{"compound": "PtSnSe", "space_group": "Pca2₁", "method": "DFT-r2SCAN", "root-mean-square displacement of selenium atoms along a at 298 K [Å]": 0.069, "√⟨u_b²⟩ of Se at 298 K [Å]": 0.070, "root-mean-square displacement of selenium along the c axis at 298 K [Å]": 0.070}
{"compound": "ZnInGaTe4", "space_group": "I-4", "method": "r2SCAN+rVV10", "root-mean-square displacement of zinc along the c axis at 298 K [Å]": 0.134, "rms vibrational amplitude of zinc in a direction perpendicular to c at 298 K [Å]": 0.126, "root-mean-square displacement of indium along the c axis at 298 K [Å]": 0.114, "rms vibrational amplitude of indium in a direction perpendicular to c at 298 K [Å]": 0.123, "root-mean-square displacement of gallium along the c axis at 298 K [Å]": 0.117, "rms vibrational amplitude of gallium in a direction perpendicular to c at 298 K [Å]": 0.115}
{"compound": "RbY(SeO₃)₂", "space_group": "Pnma", "method": "DFT-r2SCAN", "root-mean-square displacement of selenium atoms along a at 298 K [Å]": 0.111, "√⟨u_b²⟩ of Se at 298 K [Å]": 0.099, "root-mean-square displacement of selenium along the c axis at 298 K [Å]": 0.136, "root-mean-square displacement of oxygen atoms along a at 298 K [Å]": 0.151, "√⟨u_b²⟩ of O at 298 K [Å]": 0.117, "root-mean-square displacement of oxygen along the c axis at 298 K [Å]": 0.153}
{"compound": "BaGaAlS₄", "space_group": "P4/nbm", "method": "r2SCAN+rVV10", "root-mean-square displacement of barium along the c axis at 298 K [Å]": 0.139, "rms vibrational amplitude of barium in a direction perpendicular to c at 298 K [Å]": 0.102, "root-mean-square displacement of gallium along the c axis at 298 K [Å]": 0.078, "rms vibrational amplitude of gallium in a direction perpendicular to c at 298 K [Å]": 0.114, "root-mean-square displacement of aluminum along the c axis at 298 K [Å]": 0.085, "rms vibrational amplitude of aluminum in a direction perpendicular to c at 298 K [Å]": 0.107}
{"compound": "TaON", "space_group": "C2/m", "method": "DFT-r2SCAN", "root-mean-square displacement of tantalum atoms along a at 298 K [Å]": 0.057, "√⟨u_b²⟩ of Ta at 298 K [Å]": 0.055, "root-mean-square displacement of tantalum along the c axis at 298 K [Å]": 0.058, "root-mean-square displacement of oxygen atoms along a at 298 K [Å]": 0.100, "√⟨u_b²⟩ of O at 298 K [Å]": 0.085, "root-mean-square displacement of oxygen along the c axis at 298 K [Å]": 0.078}
{"compound": "MgTi₂O₂(PO₄)₂", "space_group": "P2₁/c", "method": "DFT-r2SCAN", "root-mean-square displacement of magnesium atoms along a at 298 K [Å]": 0.087, "√⟨u_b²⟩ of Mg at 298 K [Å]": 0.073, "root-mean-square displacement of magnesium along the c axis at 298 K [Å]": 0.082, "root-mean-square displacement of titanium atoms along a at 298 K [Å]": 0.063, "√⟨u_b²⟩ of Ti at 298 K [Å]": 0.065, "root-mean-square displacement of titanium along the c axis at 298 K [Å]": 0.064}
{"compound": "SrGa₄O₇", "space_group": "C2/c", "method": "DFT-r2SCAN", "root-mean-square displacement of strontium atoms along a at 298 K [Å]": 0.102, "√⟨u_b²⟩ of Sr at 298 K [Å]": 0.089, "root-mean-square displacement of strontium along the c axis at 298 K [Å]": 0.088, "root-mean-square displacement of gallium atoms along a at 298 K [Å]": 0.083, "√⟨u_b²⟩ of Ga at 298 K [Å]": 0.079, "root-mean-square displacement of gallium along the c axis at 298 K [Å]": 0.076}
{"compound": "Cu₂ZnMnTe₄", "space_group": "I4̄2m", "method": "r2SCAN+rVV10", "root-mean-square displacement of tellurium along the c axis at 298 K [Å]": 0.138, "rms vibrational amplitude of tellurium in a direction perpendicular to c at 298 K [Å]": 0.137}
{"compound": "LiLuSiO4", "space_group": "Pnma", "method": "DFT-r2SCAN", "root-mean-square displacement of silicon atoms along a at 298 K [Å]": 0.066, "√⟨u_b²⟩ of Si at 298 K [Å]": 0.071, "root-mean-square displacement of silicon along the c axis at 298 K [Å]": 0.066, "root-mean-square displacement of oxygen atoms along a at 298 K [Å]": 0.085, "√⟨u_b²⟩ of O at 298 K [Å]": 0.091, "root-mean-square displacement of oxygen along the c axis at 298 K [Å]": 0.083}
{"compound": "double perovskite Gd₂ZnTiO₆", "method": "DFT-r2SCAN", "root-mean-square displacement of titanium atoms along a at 298 K [Å]": 0.065, "√⟨u_b²⟩ of Ti at 298 K [Å]": 0.067, "root-mean-square displacement of titanium along the c axis at 298 K [Å]": 0.065, "root-mean-square displacement of oxygen atoms along a at 298 K [Å]": 0.079, "√⟨u_b²⟩ of O at 298 K [Å]": 0.077, "root-mean-square displacement of oxygen along the c axis at 298 K [Å]": 0.080}
{"compound": "Cs₂LiNd(BO₃)₂", "space_group": "Pbcm", "method": "DFT-r2SCAN", "root-mean-square displacement of neodymium atoms along a at 298 K [Å]": 0.076, "√⟨u_b²⟩ of Nd at 298 K [Å]": 0.085, "root-mean-square displacement of neodymium along the c axis at 298 K [Å]": 0.084, "root-mean-square displacement of boron atoms along a at 298 K [Å]": 0.094, "√⟨u_b²⟩ of B at 298 K [Å]": 0.096, "root-mean-square displacement of boron along the c axis at 298 K [Å]": 0.092}
{"compound": "Sr₃FeRhO₆", "space_group": "R3̄c", "method": "r2SCAN+U", "root-mean-square displacement of oxygen along the c axis at 298 K [Å]": 0.080, "rms vibrational amplitude of oxygen in a direction perpendicular to c at 298 K [Å]": 0.082}
{"compound": "YPSe₃S", "space_group": "P1̄", "method": "r2SCAN+rVV10", "root-mean-square displacement of yttrium atoms along a at 298 K [Å]": 0.118, "√⟨u_b²⟩ of Y at 298 K [Å]": 0.143, "root-mean-square displacement of yttrium along the c axis at 298 K [Å]": 0.144, "root-mean-square displacement of phosphorus atoms along a at 298 K [Å]": 0.117, "√⟨u_b²⟩ of P at 298 K [Å]": 0.113, "root-mean-square displacement of phosphorus along the c axis at 298 K [Å]": 0.138}
{"compound": "CaMg2TeO6", "space_group": "R3", "method": "DFT-r2SCAN", "root-mean-square displacement of oxygen along the c axis at 298 K [Å]": 0.081, "rms vibrational amplitude of oxygen in a direction perpendicular to c at 298 K [Å]": 0.077}
{"compound": "MnScIrO₆", "space_group": "P3̄1c", "method": "r2SCAN+U", "root-mean-square displacement of oxygen along the c axis at 298 K [Å]": 0.076, "rms vibrational amplitude of oxygen in a direction perpendicular to c at 298 K [Å]": 0.073}
{"compound": "CsCoCl₃·2H₂O", "space_group": "Pcca", "method": "r2SCAN+U", "root-mean-square displacement of chlorine atoms along a at 298 K [Å]": 0.130, "√⟨u_b²⟩ of Cl at 298 K [Å]": 0.164, "root-mean-square displacement of chlorine along the c axis at 298 K [Å]": 0.140}
{"compound": "CsTl₂MnCl₅", "space_group": "I4/mcm", "method": "r2SCAN+U+rVV10", "root-mean-square displacement of cesium along the c axis at 298 K [Å]": 0.186, "rms vibrational amplitude of cesium in a direction perpendicular to c at 298 K [Å]": 0.147, "root-mean-square displacement of thallium along the c axis at 298 K [Å]": 0.160, "rms vibrational amplitude of thallium in a direction perpendicular to c at 298 K [Å]": 0.202, "root-mean-square displacement of manganese along the c axis at 298 K [Å]": 0.129, "rms vibrational amplitude of manganese in a direction perpendicular to c at 298 K [Å]": 0.156}
{"compound": "LuSBr", "space_group": "Pmmn", "method": "r2SCAN+rVV10", "root-mean-square displacement of bromine atoms along a at 298 K [Å]": 0.109, "√⟨u_b²⟩ of Br at 298 K [Å]": 0.173, "root-mean-square displacement of bromine along the c axis at 298 K [Å]": 0.116}
{"compound": "HfNb₃O₆", "space_group": "R3̄", "method": "DFT-r2SCAN", "root-mean-square displacement of hafnium along the c axis at 298 K [Å]": 0.056, "rms vibrational amplitude of hafnium in a direction perpendicular to c at 298 K [Å]": 0.056, "root-mean-square displacement of niobium along the c axis at 298 K [Å]": 0.052, "rms vibrational amplitude of niobium in a direction perpendicular to c at 298 K [Å]": 0.055, "root-mean-square displacement of oxygen along the c axis at 298 K [Å]": 0.074, "rms vibrational amplitude of oxygen in a direction perpendicular to c at 298 K [Å]": 0.074}
{"compound": "alpha-CdSO₄", "method": "DFT-r2SCAN", "root-mean-square displacement of oxygen atoms along a at 298 K [Å]": 0.121, "√⟨u_b²⟩ of O at 298 K [Å]": 0.121, "root-mean-square displacement of oxygen along the c axis at 298 K [Å]": 0.121}
{"compound": "Ti₃SnO₈", "space_group": "P2", "method": "DFT-r2SCAN", "root-mean-square displacement of oxygen atoms along a at 298 K [Å]": 0.072, "√⟨u_b²⟩ of O at 298 K [Å]": 0.072, "root-mean-square displacement of oxygen along the c axis at 298 K [Å]": 0.069}
{"compound": "Y₃In₃TiTe₈", "space_group": "R3̄m", "method": "r2SCAN+rVV10", "root-mean-square displacement of tellurium along the c axis at 298 K [Å]": 0.110, "rms vibrational amplitude of tellurium in a direction perpendicular to c at 298 K [Å]": 0.106}
{"compound": "MgCd₂O₃", "space_group": "Cmc2₁", "method": "DFT-r2SCAN", "root-mean-square displacement of magnesium atoms along a at 298 K [Å]": 0.088, "√⟨u_b²⟩ of Mg at 298 K [Å]": 0.088, "root-mean-square displacement of magnesium along the c axis at 298 K [Å]": 0.099, "root-mean-square displacement of cadmium atoms along a at 298 K [Å]": 0.099, "√⟨u_b²⟩ of Cd at 298 K [Å]": 0.101, "root-mean-square displacement of cadmium along the c axis at 298 K [Å]": 0.119}
{"compound": "Ba₂Gd(CO₃)₂F₃", "space_group": "Pbcn", "method": "DFT-r2SCAN", "root-mean-square displacement of fluorine atoms along a at 298 K [Å]": 0.118, "√⟨u_b²⟩ of F at 298 K [Å]": 0.109, "root-mean-square displacement of fluorine along the c axis at 298 K [Å]": 0.105}